First-principles data

1. Sc2O3 in the amorphous state, one N2 molecule, at one cell's bottleneck, in a ring of 5 Sc and 5 O atoms, centred 1.63 Å from the nearest atom of the undisturbed glass, closest contact N to O 2.22 Å: transition-state theory on r2SCAN+rVV10 (remark: not checked against measurements; a learned potential made the glass; bonds of the glass change; for the intact gas, which may also react with the glass; a lower path may be missing; uncertain by an order of magnitude or more; a real film may be far more permeable) common logarithm of that cell's permeation coefficient in mol/(m s Pa) for a dilute gas at 25 °C -94.2, common logarithm of that cell's permeation coefficient in mol/(m s Pa) for a dilute gas at 200 °C -65.2, common logarithm of that cell's permeation coefficient in mol/(m s Pa) for a dilute gas at 400 °C -50.4
2. N in fcc Ir (at the Σ3 (111)[1-10] coherent twin STGB), interstitial, 1.3 solute atoms per nm²: PBEsol + spin-orbit coupling + Landauer transport (remark: the same calculation in r2SCAN missed its lab check on pure metals' clean boundaries; may not be converged) additional specific resistance due to the solute 0.068 fΩ m², RA product 0.206 fΩ m², electron reflection coefficient R (mean) 27.2 %, Landauer G/A 1.321 ×10¹⁵ S/m²
3. wurtzite gallium(III) nitride, Mg_Ga–Fe_Ga complex, charge -1, Cs symmetry, atom: the defect's Mg, with 4 N as neighbours: r2SCAN meta-GGA single-atom spring constant k_max along the stiffest direction with all other atoms clamped 14.5 eV/Å², on-site IFC (intermediate axis, other atoms fixed) 13.9 eV/Å², smallest eigenvalue of the on-site force-constant matrix with all other atoms held fixed 12.7 eV/Å²
4. α-quartz silicon dioxide (space group P3221, No. 154), Na_i–N_O complex, charge -1, spin 1/2, about C1 symmetry, nucleus: Na with 3 O at 2.25 to 2.27 Å and 1 N at 2.28 Å, part of the defect, 2.8 Å from the atom with the most spin: r2SCAN on HSE06 geometries (remark: this charge is never the stable one) ²³Na nuclear quadrupole coupling constant -4.58 MHz, Voronoi atomic spin population ρ 0.122 electrons
5. threefold-coordinated Ga atom with one dangling bond and three As neighbours, near the interface between Al2O3 and In0.5Ga0.5As(110), 1.2 Å into the In0.5Ga0.5As from interface 1, the upper (110) face of In0.5Ga0.5As against Al2O3, total charge 0, reaction: Ga-H + H2O → Ga-OH + H2: HSE06 + transition-state theory with a kT/h prefactor (remark: one path at one site in one model; not checked against measurements) log10 k_f (k_f in s⁻¹, ZPE-corrected) at 125 °C 2.8, log10 k_f (k_f in s⁻¹, ZPE-corrected) at 400 °C 7.2
6. amorphous In-Ga-Zn oxide (In:Ga:Zn = 1:4:1), Ga atom (neighbours O at 1.82, 1.85, 1.88 and 1.88 Å; nearest metal Zn at 2.81 Å), defect-free, quenched sample 6: r2SCAN meta-GGA (remark: not checked against measurements; a learned potential made the glass) initial-state Ga 1s binding energy relative to the average for gallium in the defect-free film -0.12 eV
7. niobium mononitride (space group Fm-3m, No. 225), in tension along [221], other stresses relaxed: RPBE (remark: the same calculation in r2SCAN missed its lab check; in r2SCAN the structure is unstable, or nearly so, even before it's strained; the functionals may not fail in the same way; earlier instabilities weren't tested) ideal tensile strength (first maximum of the true stress) 13.6 GPa
8. reactant complex of the gas-phase ligand exchange Ru(acac)2(CO)2 + Al(CH3)3 → Ru(acac)(CH3)(CO)2 + Al(acac)(CH3)2, singlet; acac: acetylacetonate: PBE0-D3(BJ)//ωB97X-D3(BJ) (remark: not checked against measurements) enthalpy at 298 K with respect to the infinitely separated reactants -68.2 kJ mol⁻¹
9. gallium vacancy near the heterointerface of pseudomorphic Al0.5Ga0.5N grown on GaN(0001), 6.2 Å into the GaN from interface 1, the Ga face, (0001), of GaN against Al0.5Ga0.5N, at a site bonded to 4 N: TASK (remark: one site in one model; the same calculation in HSE06 missed its lab check) effective correlation energy U_eff at charge state -1 0.45 eV, effective correlation energy U_eff at charge state -2 0.43 eV
10. Si-Ge bond breaking by HF2⁻(aq) in SiGe modeled as a Si(GeH3)(OH)2-GeH3 cluster, 1 further explicit water, etchant at 1 mol/L, associative path: r2SCAN-D4/SMD//B3LYP-D4 (remark: this method missed its lab check; with so few waters the separated reactants lie too high, so the etchant seems too reactive) free energy of the pre-reaction complex with respect to the isolated reactants at 25 °C -0.5 kJ mol⁻¹, Gibbs free energy of the first transition state (Si-F bond formation) relative to the separated reactants at 25 °C 43.6 kJ mol⁻¹, ΔG for forming the first intermediate, an adduct, from the separate reactants at 25 °C 21.0 kJ mol⁻¹, ΔG of TS2 vs. separated reactants (Si–Ge cleavage, 25 °C) 36.0 kJ mol⁻¹, G(INT2) − G(separated reactants) at 25 °C (bond broken, new group on the center) 9.7 kJ mol⁻¹, relative free energy of TS3 (2 H transfers, 25 °C, isolated reactants = 0) 3.6 kJ mol⁻¹
11. gaseous As(SiMe3)Cl2, name: dichloro(trimethylsilyl)arsine: binary-encounter-Bethe (BEB) theory on G0W0 levels//ωB97X-D3(BJ) (remark: not checked against measurements) incident electron energy at maximum ionization cross section 66 eV
12. Hf on Ta's site in amorphous Ta75Si25, mean over sites: r2SCAN meta-GGA (remark: not checked against measurements; a learned potential made the glass) E_f of the substitutional defect relative to bulk Hf and bulk Ta 0.30 eV
13. isomerization of the cyclic adsorbate cyclo[CCCHCHCH]* to ring-opened CCHCHCHC* on Rh(100): optB88-vdW//rev-vdW-DF2 (remark: the same calculation in rev-vdW-DF2 missed its lab check) reaction barrier measured from the adsorbed reactant 0.83 eV
14. monoclinic zirconium dioxide, V_O–Ga_Zr complex, in its lowest form at each charge: HSE06 hybrid DFT (remark: not checked against measurements) E(+/2+) - E_VBM 0.48 eV, pressure coefficient of ε(+2/+1) − E_V -11 meV/GPa, d[E_C − ε(+2/+1)]/dP 8 meV/GPa
15. elementary step MoOCl4* → MoOCl3* + Cl* on Al-covered Mo(321) with 5.4 preadsorbed Al atoms per nm², 1.11 nm² cell: harmonic transition-state theory on RPBE//rev-vdW-DF2 (remark: may be too fast, as any rise to the separated fragments isn't counted) log10 of the probability of reaction per surface impingement from the gas at 300 °C 0.0
16. amorphous mixed oxide of indium, gallium and zinc in the atomic proportions 1:2:1, O atom (bonded to 2 In, 1 Ga and 1 Zn; 3.97 Å from the defect) at an O vacancy with one H 3.9 Å away (charge -1; as H on metal; the missing O was bonded to 1 In and 2 Ga; the metals nearest to the vacant site are In at 1.4 Å, Ga at 1.7 Å, Zn at 2.2 Å, Ga at 2.8 Å and Zn at 3.6 Å): HSE06 on r2SCAN geometries (remark: such values missed their lab check; a learned potential made the glass; metals trap two of the electrons, and in HSE06 such forms are almost never as stable as charge +1) ¹⁷O quadrupole coupling constant (C_Q) -2.84 MHz